Calculated properties

| formula | symmetry | theory | remark | bulk modulus [GPa] |
|---|---|---|---|---|
| CuInO2 | C2/m | PET-OMAD-S (machine-learned potential) | - | 132 |
| cubic NaCdP | F-43m, #216 | SOGGA | - | 53 |
| trigonal InNiVBr6 | P312, #149 | SevenNet-l3i5 (machine-learned potential) | not the ground state; doubtful: it relaxed to a cell whose proportions differ from the given one's by over 8% | 17 |
| tetragonal PtNiCu2 | I-4m2, #119 | EAM (force field) | - | 177 |
| orthorhombic BaCaIrAgN | Imma, #74 | MACE-MPA-0 (machine-learned potential) | - | 51 |
| tetragonal Al6MoWCo4 | I4/mmm, #139 | PBEsol | - | 186 |
| cubic Ni3PdZn4As4 | P-43m, #215 | MACE-MPA-0 (machine-learned potential) | - | 107 |
| Zr2PtPdGa2 | P-6m2 | r²SCAN | - | 149 |
| trigonal Li2SrSe2 | P-3m1, #164 | PET-OMat-S (machine-learned potential) | - | 37 |
| KIrSe2 | P-3m1 | PBEsol0 | - | 69 |
| monoclinic ZrTiS4Br4 | C2, #5 | rVV10 | - | 24 |
| orthorhombic BaMgSO | Cmcm, #63 | r²SCAN | - | 60 |